Computed values

H/Si(100)-(2×1) at one H per dimer atom, reaction Si-H* + Hf(MeCp)2Me(OMe) → Si-Me* + HfH(MeCp)2(OMe) (Hf(MeCp)2Me(OMe) = methoxo(methyl)bis(methylcyclopentadienyl)hafnium), lateral cell area: 1.18 nm² / optB88-vdW//r2SCAN+rVV10 (remark: not checked against measurements) / ΔE_rxn (separated reactants → adsorbed products): -1.05 eV / reaction energy from the separated reactants to the separated products: -0.26 eV / energy required to desorb the gaseous product: 0.79 eV
Pb2ZrTiO6 in R3m, Si on Pb's site, on the 3a site with 9 O neighbours at a mean 2.77 Å, with the pure elements as reservoirs / DFT-HSE06 (remark: not checked against measurements) / defect formation energy at mid-gap: -2.20 eV / stable charge state q at midgap EF: 2 e / formation energy E_f of the defect with charge +2 for a Fermi level at the top of the valence band: -6.13 eV / formation energy E_f of the defect with charge 0 for a Fermi level at the top of the valence band: -0.40 eV
freestanding HfO2 membrane with (111) faces and 5 cation layers, derived from the monoclinic P21/c polymorph, with 6 adsorbed H2O per face in a 49 Å² surface unit cell / one-shot HSE06 on r2SCAN+rVV10 orbitals and geometries (remark: this method missed its lab check; some molecules are loosely bound and turn easily; sensitive to the arrangement of H; the k-mesh can miss a band edge) / ionisation energy from the bulk band edge (mean of both faces): 6.75 eV
zinc-blende GaAs in F-43m, ruthenium atom occupying a gallium lattice site, net charge +1 e / DFT-r2SCAN / mean Bader charge per atom for 4 As atoms lying 2.4 Å from the defect center: -0.46 e / mean Bader charge per atom for 11 Ga atoms lying 4.0 Å from the defect center: 0.65 e
Ta(NtBu)(NEt2)3 adsorbed on Si0.5Ge0.5(100)-(2×1), with one H on each dimer atom, associative (non-dissociative) adsorption at 0.41 nm⁻² / r2SCAN+rVV10 (remark: not checked against measurements; one random arrangement of the alloy) / ΔE_ads (negative means binding): -0.80 eV
SiCl3OC(CH3)(CHC(CH3)(O)) adsorbed on Co/Si-terminated CoSi2(110) / detailed balance with unit sticking on rev-vdW-DF2 (remark: this method missed its lab check on binding energies; a lower, chelated state may have been missed) / log10 k_des (s⁻¹) at 200 °C: 0.8 / log10 k_des (s⁻¹) at 300 °C: 4.1 / log10 k_des (s⁻¹) at 400 °C: 6.4
cubic Al3Sc in Pm-3m, molybdenum diffusion by exchange with a vacancy, substitutional on the Al site, paired with an Al vacancy, chemical potentials limited by the elemental phases or spontaneous vacancy formation, competing compounds neglected / RPBE on r2SCAN geometries (remark: the same calculation in r2SCAN missed its lab check; diffusion in real samples may be far faster) / Al-rich activation energy for diffusion via equilibrium vacancies: 3.14 eV / Sc-rich activation energy for diffusion via equilibrium vacancies: 2.56 eV
CC(CF3)O* dissociation into CF3CO* and C* on Rh(111) / rev-vdW-DF2 (remark: not checked against measurements) / reaction energy E_rxn, non-interacting separate adsorbates: -0.10 eV
amorphous Si3N4 with 4.3 NH2 and 4.3 NH per nm², carrying the product of N-H* + Ru(C6H6)(chd) → N-Ru(C6H6)(chd·H)*, H2 adsorbed, lateral cell area: 1.16 nm² / ωB97M-V//r2SCAN+rVV10 (remark: not checked against measurements; one patch of a glass that a learned potential made; the precursor's own reaction is doubtful; the slab has a lower form) / molecular ΔE_ads (negative for binding): -0.13 eV
gas-phase reaction Al(NMe2)(OiPr)2 → Al(NMe2)(OiPr) + OiPr / a collision-limit estimate on ωB97M(2)//PBE0-D3(BJ) (remark: not checked against measurements) / log10 k∞ (s⁻¹), upper bound, 200 °C: -33.3 / log10 k∞ (s⁻¹), upper bound, 300 °C: -23.9 / log10 k∞ (s⁻¹), upper bound, 400 °C: -17.3
α-cristobalite SiO2 (101) with silanol number αOH = 4.9 nm⁻² (single silanols), O atom (in C6H21HfN3O4Ta; bonded to Ta and Hf) of the adsorbed product of the step Ta-O-H* + Hf(NMe2)4 → Ta-O-Hf(NMe2)3* + HNMe2 (earlier: TaCl5 binds at O-H and loses Cl as HCl, then H2O replaces the grafted group's Cl with OH, releasing HCl (four times)), 0.61 nm⁻² coverage / r2SCAN ΔSCF on r2SCAN+rVV10 geometries (remark: its lab check passed, but had no case like this; the product may have lower forms) / O 1s XPS peak position on a binding-energy scale zeroed at the adsorbate-free surface's vacuum level and calibrated with one measured line: 536.33 eV / EB(O 1s) − EB(substrate O 1s): -1.64 eV / O 1s CLS in the initial-state approximation, relative to the substrate peak: -0.46 eV / final-state contribution to the O 1s core-level shift relative to the substrate peak: -1.18 eV
monoclinic-phase HfO2(001) capacitor with Ti3AlC(001) electrodes, Al atom (bonded to 12 Ti at 2.82 to 3.06 Å; 4.1 Å into the electrode from the electrode's outer plane) in a stack / PBEsol ΔSCF on r2SCAN geometries (remark: atoms' shifts narrowly missed their lab check; one small model of the interface; the stack's own moments are left out) / Al 2p core-electron binding energy (CEBE) from the Fermi level, with one-line calibration to experiment: 72.44 eV